Simulation summary

HSE06 on r2SCAN geometries predicts that a Ga atom (bonded to 4 O; 3.62 Å from the defect) at interstitial H (charge -1; as H on metal; nearest metals Ga at 1.6 Å, Ga at 1.6 Å, Ga at 2.9 Å, Ga at 3.0 Å and Ga at 3.3 Å) in amorphous Ga-Zn oxide (Ga:Zn = 5:1) (remark: such values missed their lab check; a learned potential made the glass; usually not the lowest form at this charge; the sign means little, as η is near 1) has a ⁷¹Ga C_Q of -19.7 MHz.